Calculated properties

r2SCAN predicts that vacancy-ordered double perovskite Rb2ZrCl6 has an energy of formation of -2.3 eV per atom.

HSE06 predicts that Ta2Nb in I4/mmm (remark: doubtful: it includes the strain energy of another functional's geometry) has an energy of formation of 0.0 eV per atom.

HSE06 gives GaVO4 in Pnc2 an energy of formation of -2.1 eV per atom.

PBEsol gives SrHfPd2 in P4/mmm an energy of formation of -0.6 eV per atom.

rVV10 gives MgSn4ZnO6 in Cm an energy of formation of -1.5 eV per atom.

HSE06 predicts that CoMnS3 in P21/m (remark: doubtful: it includes the strain energy of another functional's geometry) has an energy of formation of -0.5 eV per atom.

SOGGA predicts that Rb2Cu2HfTe4 in C2/m (remark: doubtful: it includes the strain energy of another functional's geometry) has an energy of formation of -0.6 eV per atom.

PBEsol gives Pd2Au2AgCu2 in C2/m an energy of formation of -0.1 eV per atom.

PBEsol predicts that Zr3Hf3GeSi2 in P-62m has an energy of formation of -0.8 eV per atom.

r2SCAN predicts that Ga2Al2B3As7 in I-4m2 has an energy of formation of -0.2 eV per atom.

LDA predicts that Cr3Co5 in Cmmm (remark: doubtful: it includes the strain energy of another functional's geometry) has an energy of formation of 0.2 eV per atom.

HSE06 predicts that TlGaSe2 in I4/mcm has an energy of formation of -0.7 eV per atom.